{"compound": "V5P6", "space_group": "Cmmm", "method": "PET-OMat-S (machine-learned potential)", "remark": "without LO-TO splitting", "highest Γ-point phonon frequency [cm-1]": 617}
{"compound": "Ta3MoN2", "space_group": "P3m1", "method": "PET-MAD-S 1.6 (machine-learned potential)", "remark": "without LO-TO splitting", "highest Γ-point phonon frequency [cm-1]": 554}
{"compound": "C26H16", "space_group": "P-1", "system": "at 0.5 GPa", "method": "r²SCAN+D3(BJ)", "remark": "without LO-TO splitting", "highest Γ-point phonon frequency [cm-1]": 3195}
{"compound": "Hg₄Cd₂Se₃Te₃", "space_group": "P3m1, no. 156", "method": "r2SCAN meta-GGA", "remark": "without LO-TO splitting", "highest Γ-point phonon frequency [cm-1]": 179}
{"compound": "PdSr₃Ba", "space_group": "I4mm, no. 107", "method": "PET-MAD-S 1.6 (machine-learned potential)", "remark": "without LO-TO splitting", "highest Γ-point phonon frequency [cm-1]": 124}
{"compound": "MgUSr₂O₆", "space_group": "Fm3̄m, no. 225", "method": "CHGNet 0.3.0 (machine-learned potential)", "remark": "without LO-TO splitting", "highest Γ-point phonon frequency [cm-1]": 772}
{"compound": "Ga₆NiEu", "space_group": "P4/mmm, no. 123", "method": "DFT (PBEsol)", "remark": "without LO-TO splitting", "highest Γ-point phonon frequency [cm-1]": 271}
{"compound": "Nb₂TaSi₃Ge₃", "space_group": "C2, no. 5", "method": "SevenNet-l3i5 (machine-learned potential)", "remark": "without LO-TO splitting", "highest Γ-point phonon frequency [cm-1]": 358}